B3LYP-D4/C-PCM run on third transition state in the aqueous cleavage of the Si-Si bond of SiF-Si at a corner of a ten-atom cage cut from silicon and capped with H, as on a (111) face (a cluster model of silicon) by F⁻ with NH4⁺, 3 further explicit waters, etchant at 1 mol/L, its parts already together, associative path; at this point: H transfer finished: distance between the central Si and the leaving Si = 4.239 Å, magnitude of the imaginary frequency ν‡ = 873 1/cm
HISS run on MgO (Fm-3m), Au on Mg's site, net spin 1 μB at charge 0 and 0 μB at charge -1 (remark: such values missed their lab check) finished: photon energy of vertical emission on electron capture at charge 0, if radiative = 2.15 eV, vertical defect-to-conduction-band transition energy, initial charge -1 = 5.16 eV, vertical transition energy for radiative hole capture, initial charge state -1 = 2.66 eV, E_abs for hole photoemission to the valence band from q = 0 (vertical) = 5.66 eV
HSE06 ΔSCF on r2SCAN geometries run on amorphous In-Ga-Zn oxide (In:Ga:Zn = 2:3:1), Ga atom (neighbours O at 1.83, 1.85 and 1.96 Å; H at 1.59 Å; nearest metal Ga at 2.86 Å; 1.59 Å from the defect) at an O vacancy holding two H (charge +2; as one H on metal and a hydroxyl; the missing O was bonded to 1 In and 2 Ga; nearest metals Ga at 1.8 Å, In at 2.2 Å, Ga at 2.5 Å, Ga at 3.4 Å and Ga at 3.8 Å) (remark: not checked against measurements; a learned potential made the glass; without the cell's charged background, about 0.2 eV higher per unit of positive charge) finished: Ga 2p binding energy relative to the average for gallium in the defect-free film = 0.51 eV
DFT-PBEsol run on Ag(111)-supported Sn5 cluster, lowest form found, unreacted with the surface (remark: the same calculation in r2SCAN+rVV10 missed its lab check; the program warned about an electronic state) finished: energy released per atom on forming the adsorbed cluster from free gas-phase atoms (positive if exothermic) = 3.80 eV
r2SCAN+rVV10 run on hydroxylated β-Ga2O3(010), with 5.8 terminal OH and 5.8 bridging OH per nm², C atom (in C2H6GaO; bonded to 3 H and O) of the adsorbed product of the step O-GaMe2* + N2O → O-GaMe(OMe)* + N2 (earlier: GaMe3 binds at O-H and loses Me as CH4), coverage 0.73 per nm² (remark: the product may have lower forms) finished: smallest bonded C–H distance = 1.09 Å, largest bonded C–H distance = 1.10 Å, r(C-O) = 1.44 Å, Δz above the uppermost heavy atom of the adsorbate-free surface = 0.9 Å
RPBE on r2SCAN geometries run on Mo (Im-3m), Cd migration by the vacancy mechanism, on Mo's site, paired with a vacancy of Mo (remark: the same calculation in r2SCAN missed its lab check on differences between solutes) finished: intrinsic diffusion activation energy (equilibrium vacancies) = 3.60 eV, Q at fixed vacancy concentration = 0.81 eV
DFT-PBEsol run on S at the Σ5 (210)[001] symmetric tilt grain boundary in fcc Au, one solute atom per 0.76 nm² (remark: only its sign in r2SCAN was checked against measurements) finished: change in Griffith work of interfacial separation per solute atom (Rice-Wang, negative if embrittling), solute kept at the site where cleavage finds it = -0.81 eV
PBEsol (partly with r2SCAN force constants) + T-matrix and Boltzmann transport run on alpha-aluminium oxide (R-3c), vanadium-on-Al substitution, neutral, 2 unpaired electrons, 1e20 defects/cm³ (remark: the same calculation in r2SCAN missed its lab check; leaves out scattering by the defect's spin or reorientation; sensitive to a small gap between the defect's levels) finished: average inverse relaxation time for phonon-defect scattering at 2 THz = 0.21 ns⁻¹, average inverse relaxation time for phonon-defect scattering at 3 THz = 1.2 ns⁻¹, average inverse relaxation time for phonon-defect scattering at 4 THz = 4.8 ns⁻¹, average inverse relaxation time for phonon-defect scattering at 6 THz = 59 ns⁻¹, average inverse relaxation time for phonon-defect scattering at 8 THz = 76 ns⁻¹, average inverse relaxation time for phonon-defect scattering at 12 THz = 67 ns⁻¹
DFT (r2SCAN) run on non-crystalline In-Ga oxide of metal composition In:Ga = 2:1, In atom (bonded to 6 O; 3.64 Å from the defect) at an O vacancy holding two H (charge 0; as two H on metals; the missing O was bonded to 2 In and 2 Ga; nearest metals Ga at 2.0 Å, Ga at 2.0 Å, In at 2.6 Å, In at 2.6 Å and Ga at 3.5 Å) (remark: such values missed their lab check, which had only other elements; a learned potential made the glass) finished: ¹¹⁵In quadrupolar coupling constant C_Q = 168 MHz, EFG asymmetry parameter η = 0.19
optB86b-vdW on r2SCAN geometries run on NbSi2 (niobium disilicide) (P6222), point defect Mn_Nb, rich limits set by the pure elements or spontaneous vacancies, ignoring other compounds (remark: not checked against measurements) finished: dissolution energy of Mn from bulk Mn (Nb-rich) = 1.50 eV, dissolution energy of Mn from bulk Mn (Si-rich) = -0.10 eV
PBEsol on HSE06 geometries run on monoclinic HfO2 (P21/c), N on O's site next to Ta on Hf's site, charge +1, spin 1/2, on the O site with 3 Hf at a mean 2.08 Å, about C1 symmetry, nucleus: Ta with 6 O at 1.94 to 2.17 Å and 1 N at 2.02 Å, part of the defect, 2.02 Å from the atom with the most spin (remark: transition-metal guests' couplings missed their lab check; this charge is never the stable one; the PAW potential made test molecules' isotropic parts too large; the isotropic part lacks core polarization) finished: A_iso(¹⁸¹Ta) = -68.3 MHz
ωB97M-V/SMD//B3LYP-D4 with no outer waters run on [Ce(SO4)(H2O)7]²⁺ complex in water, tricapped trigonal prismatic, singlet, ligand bound by 2 sulfuryl O; ligand, in any protonation state: sulfate finished: lowest Wiberg bond order from Ce to the ligand's sulfuryl O = 0.65, highest Wiberg bond order from Ce to the ligand's sulfuryl O = 0.70, lowest Wiberg index between cerium and an aqua ligand = 0.39, maximum cerium–water bond order (Wiberg) = 0.42
hybrid DFT (HSE06) run on rutile stannic oxide (P42/mnm), In_Sn–N_O, charge +3, spin 1/2, about C1 symmetry, nucleus: Sn with 6 O at 2.02 to 2.35 Å, 3.38 Å from the atom with the most spin finished: Voronoi spin population of the atom = 0.002 electrons, atomic s spin population ρs (PAW sphere) = 0.001 electrons, PAW-sphere p spin population of the atom = 0.001 electrons, Nd↑ − Nd↓ in the atom's PAW sphere = 0.001 electrons
DD-RSH-CAM run on ordered In0.5Al0.5P (P-4m2), point defect B_In finished: only stable charge state q = 0.00 e
CCSD(T)//ωB97X-D3(BJ) run on gas-phase dissociative electron attachment e⁻ + TiCl3(NMe2) → TiCl3 + NMe2⁻ (remark: not checked against measurements; some of this molecule's thresholds have a large triples correction) finished: thermochemical threshold Eth(0 K) = 2.92 eV
ωB97X-D3(BJ) run on intermediate in the gas-phase oxidative addition of HBr to Ni(CO)3 to give NiHBr(CO)3, singlet, with both the old and the new bonds finished: relative entropy at 298 K and 1 bar (vs. separated reactants) = -119.4 J/(mol K), net Hirshfeld charge on the first reactant moiety = -0.06 e
r2SCAN on r2SCAN+rVV10 geometries run on γ-InSe (R3m) with 3.12 % of the Se atoms substituted by P, i.e. 5.3×10²⁰ P per cm³, bulk layered crystal, periodic array of neutral dopants, site beside 3 In (in its layer's lower half, along z), at the undoped r2SCAN+rVV10 lattice, site symmetry 3m, no spin-orbit coupling (remark: not checked against measurements; another form is close in energy, and other methods may prefer it) finished: Fermi velocity relative to that of the undoped band, corrected for supercell zone folding = 0.99, unfolded spectral weight at the Fermi wave vector kF = 73 %, site-projected band weight on P (Fermi surface) = 14 %, contribution of the replaced host atom to the band at the Fermi surface before doping = 2.2 %
hybrid DFT (HSE06) run on diamond (carbon), point defect Se_C, charge -1, spin 1/2, about Cs symmetry, nucleus: Se with 4 C at 1.84 to 1.87 Å, part of the defect and with the most spin (remark: this charge is never the stable one; probably depends on the cell's size; the isotropic part lacks core polarization; in a test radical the isotropic part was over 25% off the all-electron value) finished: ⁷⁷Se A-tensor principal component of least magnitude = -113 MHz, intermediate-magnitude principal value of the ⁷⁷Se hyperfine tensor = -128 MHz, largest-magnitude principal Se-77 HFCC = 273 MHz
HSE06 (partly with r2SCAN force constants) + T-matrix and Boltzmann transport run on wurtzite AlN (P63mc), Pt on Al's site, charge +1, 2 unpaired electrons, no free-carrier scattering, averaged over directions (remark: the same calculation in r2SCAN missed its lab check on dopants that give free carriers; the defect's scattering is probably a little low; leaves out scattering by the defect's spin or reorientation) finished: defect concentration for a 10% reduction in lattice thermal conductivity at 300 K = 1.5e+18 cm^-3, defect concentration for a 50% reduction in lattice thermal conductivity at 300 K = 3.5e+19 cm^-3
harmonic transition-state theory on rev-vdW-DF2 run on the reaction Ru(PhEt)(chd)* → Ru(chd)* + PhEt* on Ru(10-15) precovered with 1.2 PhEt per nm², 1.69 nm² cell, PhEt: ethylbenzene, chd: 1,3-cyclohexadiene (remark: this method missed its lab check on clean surfaces' barriers; the saddle has no imaginary mode on a rigid slab; may be too fast, as any rise to the separated fragments isn't counted) finished: log10 γ (reaction probability per gas-phase collision with the surface, no blocking by the layer, 300 °C) = 0.0
DFT (r2SCAN) run on cubic scandium(III) oxide (Ia-3), F_O–Zr_Sc, charge 0, on the Sc site with 6 O at 2.08 to 2.16 Å (remark: such values missed their lab check) finished: O 1s binding energy shift relative to defect-free bulk in the initial-state approximation (single atom 2.1 Å from the defect centre) = 0.37 eV, O 1s binding energy shift relative to defect-free bulk in the initial-state approximation (single atom 2.2 Å from the defect centre) = 0.23 eV, O 1s binding energy shift relative to defect-free bulk in the initial-state approximation (single atom 2.3 Å from the defect centre) = 0.25 eV, O 1s binding energy shift relative to defect-free bulk in the initial-state approximation (single atom 2.6 Å from the defect centre) = 0.30 eV, mean initial-state O 1s binding energy shift of 2 atoms at 3.1 Å from the defect centre, relative to the pristine crystal = 0.18 eV, O 1s binding energy shift relative to defect-free bulk in the initial-state approximation (single atom 3.3 Å from the defect centre) = 0.12 eV
r2SCAN ΔSCF run on non-crystalline In-Zn oxide of metal composition In:Zn = 1:3, Zn atom (neighbours O at 1.98, 2.00 and 2.03 Å; H at 1.59 Å; nearest metal Zn at 2.92 Å; 1.59 Å from the defect) at an O vacancy holding one H (charge -1; as H on metal; the missing O was bonded to 1 In and 3 Zn; nearest metals In at 1.7 Å, Zn at 1.9 Å, Zn at 2.0 Å, Zn at 2.2 Å and Zn at 3.1 Å) (remark: not checked against measurements; a learned potential made the glass; it may ionize in a larger cell; metals trap two of the electrons, and in HSE06 such forms are almost never as stable as charge +1; without the cell's charged background, about 0.2 eV higher per unit of positive charge) finished: Zn 2p binding energy relative to the average for zinc in the defect-free film = 0.17 eV
r2SCAN with a full core hole run on low-density amorphous structure of InGaZnO4 at 5.24 grams per cubic centimetre, O atom (neighbours Zn at 1.93 Å (which has 3 O), In at 2.11 Å (5 O), In at 2.14 Å (5 O); 3.42 Å from the defect) at an O vacancy (charge +2; the missing O was bonded to 2 Ga and 1 Zn; nearest metals Ga at 2.2 Å, Zn at 2.3 Å, Ga at 2.6 Å, Zn at 3.0 Å and Ga at 3.3 Å), 1 eV broadening, energy scale calibrated to ZnO's measured peak (remark: not checked against measurements; a learned potential made the glass; the structure isn't a minimum in HSE06; includes a lasting rearrangement of the glass) finished: O K-edge σ_abs at peak 1 of 4 = 0.88 Mb, cross section at the 2nd of 4 maxima in the O K-edge NEXAFS = 0.58 Mb, peak absorption cross section σ_peak at the oxygen K edge (3rd peak out of 4) = 0.72 Mb, O K-edge XAS peak cross-section (peak 4 of 4) = 0.60 Mb
ωB97X-D3(BJ) run on gas-phase formation of NbHBr4 and SiHBrCl2 from NbBr5 and SiH2Cl2 via ligand exchange finished: newly formed Nb–H bond distance in product 1 = 1.69 Å, MBO(Nb–H) for the new bond in the first product = 0.94, charge on Nb in the first product from Hirshfeld population analysis = 0.59 e, Si-Br distance (new bond, second product) = 2.19 Å, Mayer bond order of the second product's new silicon–bromine bond = 1.21, net charge on Si in the second product from Hirshfeld population analysis = 0.33 e
harmonic transition-state theory on r2SCAN+rVV10//rev-vdW-DF2 run on CH3OH(a) → CH2OH(a) + H(a) on the Rh(111) surface with a preadsorbed oxygen density of 11.9 atoms/nm², 1.01 nm² cell (remark: the same calculation in rev-vdW-DF2 missed its lab check on clean surfaces' barriers; the barrier may be too high, as the path starts above the reactants' lowest state; the slab's lower magnetic state isn't used) finished: base-10 logarithm of the forward reaction rate constant in s⁻¹ at 200 °C = 2.8, base-10 logarithm of the forward reaction rate constant in s⁻¹ at 300 °C = 4.6, base-10 logarithm of the forward reaction rate constant in s⁻¹ at 400 °C = 5.8
RPBE//rev-vdW-DF2 run on reaction AlCl3* → AlCl2* + Cl* on Al-terminated RuAl(100) precovered with 11.2 CO per nm², 1.07 nm² cell (remark: the saddle has no imaginary mode on a rigid slab; the layer rearranges into a higher form than its reference, and a lower one may exist; it binds differently on the clean surface; the clean surface's value is doubtful) finished: transition-state energy relative to that on the clean surface, both referenced to the gas phase = 5.24 eV
r2SCAN+rVV10 run on free-standing ZrO2 slab (parent phase: polar orthorhombic Pca21, orientation: (011), cation layers: 6), polar axis c, bare (remark: this method missed its lab check; it may have no barrier to the lower form; only metastable) finished: relaxation of the metal-layer spacing d_1,2 compared with the bulk crystal (first layer on the positive side of the polarization) = -3.8 %, relaxation of the metal-layer spacing d_2,3 compared with the bulk crystal (first layer on the positive side of the polarization) = 2.8 %, relaxation of the metal-layer spacing d_3,4 compared with the bulk crystal (first layer on the positive side of the polarization) = -5.6 %, relaxation of the metal-layer spacing d_4,5 compared with the bulk crystal (first layer on the positive side of the polarization) = 11.8 %, relaxation of the metal-layer spacing d_5,6 compared with the bulk crystal (first layer on the positive side of the polarization) = -17.0 %
PBEsol on r2SCAN geometries run on IrSi (iridium monosilicide) (Pnma), point defect K_Ir, rich limits set by the pure elements or spontaneous vacancies, ignoring other compounds (remark: not checked against measurements) finished: dissolution energy of K from bulk K (Ir-rich) = 5.42 eV, dissolution energy of K from bulk K (Si-rich) = 3.97 eV
DFT (r2SCAN) run on TiAlN2 (I41/amd), He at a vacancy trap on the N sublattice, He next to 2 Ti and 1 Al and 3 N finished: closest He-Ti contact = 1.78 Å, closest He-Al contact = 2.05 Å, closest He-N contact = 2.17 Å, distance from He to the nearest ideal N lattice site (vacant) = 1.09 Å
r2SCAN+rVV10 run on a 5-atom Nb cluster on bare Si(100), with buckled dimers (p(2×2)), lowest flat-lying form (remark: an atom lies within the surface; the flat form isn't level) finished: minimum Nb–Nb distance within the cluster = 2.60 Å, min. distance to a surface silicon atom = 2.44 Å, Q_Bader of the cluster = 3.06 e, Hirshfeld-partitioned net spin moment on the supported cluster = 1.0 Bohr magnetons, cluster–support adhesion energy, E_adh (gas-phase cluster fixed in the adsorbed geometry as reference, positive for binding) = 17.03 eV
DFT (r2SCAN) run on non-crystalline Ga-Zn oxide of metal composition Ga:Zn = 5:1, Ga atom (bonded to 4 O; to 5 O without the defect; 2.34 Å from the defect) at an O vacancy with one H 2.8 Å away (charge -1; as H on metal; the missing O was bonded to 3 Ga; the metals nearest to the vacant site are Ga at 1.5 Å, Ga at 1.6 Å, Ga at 2.3 Å, Ga at 2.9 Å and Ga at 3.1 Å) (remark: such values missed their lab check; a learned potential made the glass; metals trap two of the electrons) finished: ⁷¹Ga quadrupolar coupling constant C_Q = 24.0 MHz, EFG asymmetry parameter η = 0.86
ωB97M-V//ωB97X-D3(BJ) run on the gas-phase ligand exchange Zr(N(CH3)2)4 + BH3 → ZrH(N(CH3)2)3 + BH2N(CH3)2 finished: Eckart κ(T) for the highest transition state at T = 100 °C = 1, Eckart κ(T) for the highest transition state at T = 200 °C = 1, Eckart κ(T) for the highest transition state at T = 300 °C = 1, Eckart κ(T) for the highest transition state at T = 400 °C = 1